Computed values

At the GFN1-xTB (tight binding) level, Si2GeC (P63mc) (biaxial ε_∥ = +3%, (0001) plane) shows a density of states at the Fermi level of 0.046 states/eV per atom, an energy difference ΔE with respect to the unstrained lattice of 19.35 meV per atom and an average in-plane stress (tensile positive) of 5.919 GPa.
According to PET-OMAD-S (machine-learned potential), Al6P5N (P31m) ((0001) plane strained biaxially by +2.4%, remaining dimensions unchanged) has an energy difference ΔE with respect to the unstrained lattice of 14.47 meV per atom and an average in-plane stress (tensile positive) of 5.038 GPa.
According to LDA, In2GaN3 (P-3m1) (+2.25% biaxial strain in the (10-10) plane) has an atomic volume of 11.6 Å³ per atom.
According to r²SCAN, CaCu5 (P6/mmm) (+1% biaxial strain in the (0001) plane) has a strain perpendicular to the (0001) plane of -0.952 %.